Computed values

We ran ωB97M-V//ωB97X-D3(BJ) on gaseous Nb(SiMe3)Cl4 (name: tetrachloro(trimethylsilyl)niobium) and found that its Nb 4d contribution to the orbital from which the electron is removed in vertical ionisation is 38 %, its Si 3p contribution to the orbital from which the electron is removed in vertical ionisation is 23 %, its Cl 3p contribution to the orbital from which the electron is removed in vertical ionisation is 17 %, its C 2p contribution to the orbital from which the electron is removed in vertical ionisation is 9 %, its H 1s contribution to the orbital from which the electron is removed in vertical ionisation is 4 % and its fraction of the orbital vacated by vertical ionization not spanned by the occupied free-atom shells is 4 %.